First-principles data

Q: What does r²SCAN+DMFT at 600 K with a fixed double counting, paramagnetic, with an assumed rate for phonons give for Fe3Al in I4/mmm, #139 (double counting: fixed, bands: r2scan, kelvin: 600)?
A: The DMFT-calculated specific electrical resistance at 600 K is 171 micro-ohm cm and the paramagnetic DMFT Seebeck coefficient at 600 K is -14 μV/K.

Task: estimate the anisotropic Eliashberg theory in r²SCAN result for Ba2Ni2Cu in P-3m1, #164 (spin-orbit: if heavy).
Answer: superconducting transition temperature from anisotropic Eliashberg theory in r2SCAN, including any correction for spin-orbit coupling 0.0 K